1. CdGaAlSTeSe2 (space group No. 1): DFT-r2SCAN mean separation ⟨d⟩ between tellurium and its 3 closest neighbors 2.678 Å
2. ZnGa2STeSe2 (space group No. 1): DFT-r2SCAN mean separation ⟨d⟩ between tellurium and its 3 closest neighbors 2.615 Å
3. Te3SeO8 (space group No. 40): r2SCAN+D3(BJ) mean separation ⟨d⟩ between tellurium and its 3 closest neighbors 1.911 Å
4. Al4TeS3 (space group No. 8): r2SCAN+D3(BJ) mean separation ⟨d⟩ between tellurium and its 3 closest neighbors 2.608 Å, mean separation ⟨d⟩ between sulfur and its 3 closest neighbors 2.336 Å